[DFT (LDA)] (010) C2GeSi5 surface (Cm, #8), 14.2 Å thick film: density of states within about 0.2 eV of the Fermi level = 0.208 states/eV per atom
[DFT-PBEsol] MgZnSi2N4 (P21): calculated widest gap near the Fermi level = 3.458 eV, calculated gap between filled and empty levels = 3.458 eV
[rSCAN] PtPdSi2 (P2_1/m, #11) (remark: doubtful: it includes the strain energy of another functional's geometry): formation energy = -0.60 eV per atom
[DFT-r2SCAN] ω-Zr (P6/mmm), (0001) surface, 11.5 Å film (remark: doubtful: it includes the strain energy of another functional's geometry): surface energy = 2.17 J/m²; vs observed: Zr (α (hcp), P63/mmc): mean surface energy 1.9 J/m²
[PET-MAD-S 1.6 (machine-learned potential)] (100) ZrTiO4 surface (I-4m2, #119), 3.9 Å thick film: surface energy = 0.77 J/m²
[DFT-PBE] K2Li8TaNbO10 (P1, #1) (remark: doubtful: it includes the strain energy of another functional's geometry): formation energy = -2.23 eV per atom
[DFT-PBE] (110) Fe2CoNi surface (P4/mmm, #123), 4.1 Å thick film: density of states within about 0.2 eV of the Fermi level = 0.759 states/eV per atom, largest spin moment on one atom = 2.927 μB
[DFT-HSE06] SnGeO4 (P21/c), (001) surface, 10.2 Å film: calculated band gap = 2.58 eV
[PET-MAD-S 1.6 (machine-learned potential)] Na2Au3 (Immm): lowest optical phonon at the zone centre (negative if imaginary) = 48.24 cm⁻¹
[DFT-r2SCAN] rock-salt ScC (Fm-3m): formation energy = -0.33 eV per atom
[HSE06@PBE] HgZnS2 (P3m1), (11-20) surface, 7.9 Å film: calculated smallest direct gap = 2.499 eV
[DFT (LDA)] Si2GeN4 (P2_1/m, #11) (remark: doubtful: it includes the strain energy of another functional's geometry): formation energy = -1.21 eV per atom
[DFT (LDA)] BN (P-6m2), C substituting for N (site 1 of 2), 7.14% C: net spin moment of the cell = 0.917 μB, largest spin moment on one atom = 0.514 μB
[MACE-MPA-0+D3(BJ) (machine-learned potential)] Ge2PbSiN4O2 (P1): formation energy = -0.66 eV per atom
[SevenNet-0 (machine-learned potential)] (010) In2GaAs2Sb surface (Imm2, #44), 13.1 Å thick film: surface energy = 0.46 J/m²
[DFT-PBEsol] InGaAs2 (P3m1, #156), neutral point defect In_{As} (next to 3 Ga and 1 In), 36-atom supercell, referenced to the pure elements: formation energy = 1.92 eV